Q: What does AM05 give for orthorhombic vanadium aluminum iron nitride (V6AlFeN2) in Amm2 (remark: doubtful: it includes the strain energy of another functional's geometry)?
A: The enthalpy of mixing ΔH_mix from the Cmcm end members V3FeN and V3AlN is 10.23 meV/atom.